{"compound": "SnInAg₂Te₄", "space_group": "I-42m", "system": "lead dopant on a silver site, on 1 of 8 sublattice sites", "method": "HSE06 hybrid DFT", "density of states within about 0.4 eV of the Fermi level [states/eV per atom]": 0.250}
{"compound": "Ge₇Si₆C₃", "space_group": "R3m", "system": "arsenic dopant on a germanium site (site 1 of 7), 4.76% As-doped", "method": "BLYP", "density of states within about 0.4 eV of the Fermi level [states/eV per atom]": 0.169}
{"compound": "Cu₅Pt₃", "space_group": "R-3m", "system": "neutral platinum on the copper site (site 1 of 3), 32-site supercell", "method": "SOGGA", "density of states within about 0.4 eV of the Fermi level [states/eV per atom]": 0.553}
{"compound": "Al₄AuPdY₂", "space_group": "Pm", "method": "BEEF-vdW", "density of states within about 0.4 eV of the Fermi level [states/eV per atom]": 0.320}